Calculated properties

When VCr7 [I4/mmm] is calculated with PET-OMat-S (machine-learned potential) (remark: without LO-TO splitting), the highest phonon wavenumber at q = 0 (without LO–TO splitting) is 338 cm^-1.
We ran GGA-PBEsol on In3Al2As4Sb [Imm2] (remark: without LO-TO splitting) and found that its highest phonon wavenumber at q = 0 (without LO–TO splitting) is 343 cm^-1.
We ran PET-OMAD-S+D3(BJ) (machine-learned potential) on Ag2CuPS4 [I-4] (remark: without LO-TO splitting) and found that its highest phonon wavenumber at q = 0 (without LO–TO splitting) is 486 cm^-1.
When Au8AgZn6 [R-3] is calculated with PET-OMat-S (machine-learned potential) (remark: without LO-TO splitting), the highest phonon wavenumber at q = 0 (without LO–TO splitting) is 190 cm^-1.